Calculated properties

HSE06 on r²SCAN geometries gives a Zn atom (bonded to 4 O; 3.42 Å from the defect) at interstitial H (charge -1; as H on metal; nearest metals In at 1.9 Å, In at 2.2 Å, Ga at 2.8 Å, Zn at 2.9 Å and In at 2.9 Å) in amorphous In-Ga-Zn-O (In:Ga:Zn = 3:1:1) (remark: such values missed their lab check; a learned potential made the glass; usually not the lowest form at this charge) a ⁶⁷Zn quadrupolar coupling constant C_Q of -18.4 MHz. HSE06 on r²SCAN geometries predicts that a Zn atom (bonded to 4 O; 2.93 Å from the defect) at an O vacancy holding one H (charge +1; as H on metal; the missing O was bonded to 2 In and 2 Zn; nearest metals Zn at 2.0 Å, In at 2.1 Å, Zn at 2.1 Å, In at 2.5 Å and Zn at 2.9 Å) in amorphous indium zinc oxide with an atomic In:Zn ratio of 1:2 (remark: such values missed their lab check; a learned potential made the glass) has a ⁶⁷Zn quadrupolar coupling constant C_Q of 21.6 MHz. HSE06 on r²SCAN geometries gives a Zn atom (with a share of the trapped electrons; neighbours O at 1.94, 2.10 and 2.13 Å; nearest metal Zn at 2.38 Å; 1.65 Å from the defect) at an O vacancy (charge 0; the missing O was bonded to 4 Zn; nearest metals Zn at 1.6 Å, Zn at 1.7 Å, Zn at 1.9 Å, Zn at 2.4 Å and Zn at 3.1 Å) in amorphous Ga-Zn oxide (Ga:Zn = 1:5) (remark: such values missed their lab check; a learned potential made the glass) a ⁶⁷Zn quadrupolar coupling constant C_Q of -25.7 MHz and a ηQ of 0.70. HSE06 on r²SCAN geometries gives a Zn atom (bonded to 5 O; to 4 O without the defect; 1.94 Å from the defect) at an O vacancy (charge +2; the missing O was bonded to 1 In and 3 Zn; nearest metals Zn at 1.9 Å, Zn at 2.1 Å, In at 2.5 Å, Zn at 2.6 Å and Zn at 3.1 Å) in amorphous In-Ga-Zn-O (In:Ga:Zn = 2:1:3) (remark: such values missed their lab check; a learned potential made the glass) a ⁶⁷Zn quadrupolar coupling constant C_Q of 24.1 MHz. LAK on r²SCAN geometries predicts that a Zn atom (neighbours O at 1.92, 2.00 and 2.06 Å; H at 1.64 Å; nearest metal Zn at 2.98 Å; 1.64 Å from the defect) at an O vacancy holding one H (charge -1; as H on metal; the missing O was bonded to 2 In and 2 Zn; nearest metals In at 1.7 Å, In at 2.1 Å, Zn at 2.3 Å, Zn at 2.3 Å and In at 3.2 Å) in amorphous In-Ga-Zn-O (In:Ga:Zn = 4:2:3) (remark: such values missed their lab check; a learned potential made the glass; metals trap two of the electrons, and in HSE06 such forms are almost never as stable as charge +1) has a ⁶⁷Zn quadrupolar coupling constant C_Q of 14.4 MHz and a ηQ of 0.02. LAK on r²SCAN geometries gives a Zn atom (bonded to 4 O; to 5 O without the defect; 2.46 Å from the defect) at an O vacancy (charge +2; the missing O was bonded to 4 Zn; nearest metals Zn at 2.0 Å, Zn at 2.1 Å, Zn at 2.3 Å, Zn at 2.5 Å and Zn at 3.3 Å) in amorphous indium zinc oxide with an atomic In:Zn ratio of 1:5 (remark: such values missed their lab check; a learned potential made the glass; includes a lasting rearrangement of the glass) a ⁶⁷Zn quadrupolar coupling constant C_Q of 42.1 MHz. LAK on r²SCAN geometries gives a Zn atom (bonded to 5 O at 1.95 to 2.32 Å) in amorphous Ga-Zn oxide (Ga:Zn = 1:2) (defect-free, quenched sample 6) (remark: such values missed their lab check; a learned potential made the glass) a ⁶⁷Zn quadrupolar coupling constant C_Q of -22.9 MHz. DFT (r2SCAN) predicts that a Zn atom (bonded to 4 O; 2.36 Å from the defect) at interstitial H (charge +1; as a hydroxyl; nearest metals Zn at 2.4 Å, In at 2.6 Å, In at 2.7 Å, In at 3.0 Å and In at 3.1 Å) in amorphous In-Zn oxide (In:Zn = 5:1) (remark: such values missed their lab check; a learned potential made the glass) has a ⁶⁷Zn quadrupolar coupling constant C_Q of -15.3 MHz and a ηQ of 0.56.